## freestanding (011)-oriented antipolar Pbca HfO2 thin film with a thickness of 8 cation layers, top and bottom surfaces each with 6 H2O added per 72 Å², Miller indices of the 10.0 × 5.2 × 5.0 Å cell
one-shot HSE06 on r²SCAN+rVV10 orbitals and geometries results
remark: the same calculation in r2SCAN+rVV10 missed its lab check
specific surface energy (mean of both faces, relative to the crystal and free H2O at 0 K): -0.08 J/m^2
integral adsorption energy per H2O, starting from the uncovered film (negative for exothermic uptake): -1.393 eV

## a free-standing (001) film of 6 cation layers cut from antipolar orthorhombic (Pbca) Hf0.5Zr0.5O2, indexed on a 10.0 × 5.2 × 5.1 Å cell, Hf and Zr in alternate planes, with 2 × (O replaced by 2 F) on each face per 53 Å² cell
one-shot HSE06 on r²SCAN+rVV10 orbitals and geometries results
remark: not checked against measurements
specific surface energy (mean of both faces, relative to the crystal and free HF and H2O at 0 K): -0.08 J/m^2
relative energy (references: monoclinic P21/c bulk, free HF and free H2O, 0 K): 34.1 meV per cation
energy of the parent bulk crystal relative to the bulk monoclinic (P21/c) phase: 55.1 meV per cation

## free-standing (111)-cut slab of Pbca TiO2 (brookite) containing 4 layers of metal atoms, top and bottom surfaces each with 4 H2O added per 74 Å², Miller indices of the 9.2 × 5.4 × 5.1 Å cell
one-shot HSE06 on r²SCAN+rVV10 orbitals and geometries results
remark: the same calculation in r2SCAN+rVV10 missed its lab check
specific surface energy (mean of both faces, relative to the crystal and free H2O at 0 K): -0.01 J/m^2
integral adsorption energy per H2O, starting from the uncovered film (negative for exothermic uptake): -1.005 eV

## TiN (221) surface in Fm-3m, unreconstructed step, vicinal (111) with Ti-terminated terraces, second-lowest-energy edge in PBEsol at midway chemical potentials, least-coordinated atom Ti (2 neighbours), 0.33 N atoms per period missing compared with bulk and terraces
r²SCAN+rVV10 on rescaled PBEsol geometries results
remark: not checked against measurements; run without spin, though a magnetic state lies lower
specific surface energy (chemical potentials midway between the pure elements' limits): 4.67 J/m^2